Formula & Symmetry & Theory & Result \\
\hline
C$_{5}$H$_{6}$N$_{2}$ & P2$_{1}$2$_{1}$2$_{1}$, No. 19 & r2SCAN+rVV10 shifted to the HSE06 gap & n (E ∥ a, λ = 589 nm) 1.88; refractive index for 589 nm light polarised parallel to the b-axis 1.66; refractive index along the c axis at 589 nm 2.03 \\
trigonal LiBaCeBr₆ & P-31c & r2SCAN+U shifted to the HSE06 gap & ordinary refractive index at 589 nm 1.69; refractive index along the c axis at 589 nm 1.68 \\
Ba$_{2}$Pa$_{2}$O$_{7}$ & Imma, No. 74 & r2SCAN shifted to the HSE06 gap & n (E ∥ a, λ = 589 nm) 1.94; refractive index for 589 nm light polarised parallel to the b-axis 1.95; refractive index along the c axis at 589 nm 1.97 \\
Cs$_{2}$MnSiS$_{4}$ & Fddd, No. 70 & r2SCAN+rVV10 shifted to the HSE06 gap & n (E ∥ a, λ = 589 nm) 2.05; refractive index for 589 nm light polarised parallel to the b-axis 1.94; refractive index along the c axis at 589 nm 1.93 \\
BiIrCl$_{6}$ & C2, No. 5 & r2SCAN shifted to the HSE06 gap with spin–orbit coupling & n(589 nm, E ⊥ ab) 2.13; refractive index for 589 nm light polarised parallel to the b-axis 2.32; n (E ∥ a, λ = 589 nm) 2.33 \\
C$_{4}$H$_{13}$NO$_{6}$P$_{2}$Zn & P$\bar{1}$, No. 2 & r2SCAN+rVV10 shifted to the HSE06 gap & refractive index at 589 nm in a direction 41° from the b axis 1.59; refractive index at 589 nm for light polarized at 45° to a 1.61; refractive index n for 589 nm light polarised at 35° to the c axis 1.61 \\
KCaBiBr$_{6}$ & P$\bar{3}$1c, No. 163 & r2SCAN+rVV10 shifted to the HSE06 gap & ordinary refractive index at 589 nm 2.00; refractive index along the c axis at 589 nm 1.98 \\
RbLiCeCl$_{6}$ & P$\bar{3}$1c, No. 163 & r2SCAN+rVV10 shifted to the HSE06 gap & ordinary refractive index at 589 nm 1.80; refractive index along the c axis at 589 nm 1.76 \\
CsNiCuH$_{6}$ & P312, No. 149 & r2SCAN shifted to the HSE06 gap & ordinary refractive index at 589 nm 4.14; refractive index along the c axis at 589 nm 2.03 \\
K$_{2}$N$_{2}$Se & C2/c, No. 15 & r2SCAN+rVV10 shifted to the HSE06 gap & refractive index along a* (λ = 589 nm) 2.28; refractive index along the c axis at 589 nm 2.28; refractive index for 589 nm light polarised parallel to the b-axis 2.30 \\
CsAgBiF$_{6}$ & P1, No. 1 & r2SCAN shifted to the HSE06 gap & refractive index at 589 nm for light polarized at 23° to a 1.59; refractive index at 589 nm in a direction 30° from the b axis 1.72; refractive index n for 589 nm light polarised at 54° to the c axis 1.76 \\
RbCdCrF$_{6}$ & Imma, No. 74 & r2SCAN+U shifted to the HSE06 gap & n (E ∥ a, λ = 589 nm) 1.50; refractive index for 589 nm light polarised parallel to the b-axis 1.52; refractive index along the c axis at 589 nm 1.52 \\
Cs$_{6}$ZnS$_{4}$ & P6$_{3}$mc, No. 186 & r2SCAN+rVV10 shifted to the HSE06 gap & ordinary refractive index at 589 nm 2.09; refractive index along the c axis at 589 nm 2.10 \\
KCaCdBr$_{5}$ & C2/c, No. 15 & r2SCAN+rVV10 shifted to the HSE06 gap & index of refraction at 589 nm approximately perpendicular to the bc-plane 1.77; refractive index for 589 nm light polarised parallel to the b-axis 1.78; refractive index n for 589 nm light polarised at 8° to the c axis 1.81 \\
Fe11O12 & P-1 & r2SCAN+U shifted to the HSE06 gap & refractive index n for 589 nm light polarised at 16° to the c axis 2.21; refractive index at 589 nm in a direction 40° from the b axis 2.35; refractive index at 589 nm in a direction 50° from the b axis 2.75 \\
MgV$_{4}$O$_{10}$ & P$\bar{1}$, No. 2 & r2SCAN+U shifted to the HSE06 gap & refractive index at 589 nm for light polarized at 28° to a 2.16; refractive index at 589 nm in a direction 27° from the b axis 2.20; refractive index n for 589 nm light polarised at 41° to the c axis 2.45 \\
Sr$_{2}$CuO$_{2}$(CO$_{3}$) & I$\bar{4}$2m, No. 121 & r2SCAN shifted to the HSE06 gap & ordinary refractive index at 589 nm 2.14; refractive index along the c axis at 589 nm 1.76 \\
Na$_{2}$AuNpO$_{6}$ & C2/m, No. 12 & r2SCAN shifted to the HSE06 gap & index of refraction at 589 nm approximately perpendicular to the bc-plane 2.07; refractive index n for 589 nm light polarised at 3° to the c axis 2.56; refractive index for 589 nm light polarised parallel to the b-axis 2.64 \\
SrTeO$_{3}$ & P2$_{1}$/c, No. 14 & r2SCAN shifted to the HSE06 gap & refractive index at 589 nm for light polarized at 13° to a 1.85; refractive index for 589 nm light polarised parallel to the b-axis 1.94; refractive index n for 589 nm light polarised at 23° to the c axis 1.99 \\
C$_{26}$H$_{24}$N$_{2}$O$_{4}$ & P$\bar{1}$, No. 2 & r2SCAN+rVV10 shifted to the HSE06 gap & refractive index n for 589 nm light polarised at 43° to the c axis 1.52; refractive index at 589 nm for light polarized at 10° to a 1.92; refractive index at 589 nm in a direction 33° from the b axis 1.99 \\
TlPaI$_{6}$ & C2/m, No. 12 & r2SCAN+rVV10 shifted to the HSE06 gap & refractive index for 589 nm light polarised parallel to the b-axis 2.33; refractive index n for 589 nm light polarised at 3° to the c axis 2.38; index of refraction at 589 nm approximately perpendicular to the bc-plane 2.45 \\
CaV(BO$_{3}$)$_{2}$ & P$\bar{1}$, No. 2 & r2SCAN+U shifted to the HSE06 gap & refractive index n for 589 nm light polarised at 41° to the c axis 1.86; refractive index n for 589 nm light polarised at 49° to the c axis 2.00; refractive index at 589 nm for light polarized at 29° to a 2.09 \\
PmCuPBr & R-3m & r2SCAN+rVV10 shifted to the HSE06 gap & ordinary refractive index at 589 nm 3.50; refractive index along the c axis at 589 nm 3.64 \\
Ag$_{2}$CdSiTeS$_{3}$ & Cm, No. 8 & r2SCAN shifted to the HSE06 gap & refractive index for 589 nm light polarised parallel to the b-axis 2.64; refractive index n for 589 nm light polarised at 3° to the c axis 2.78; index of refraction at 589 nm approximately perpendicular to the bc-plane 2.91 \\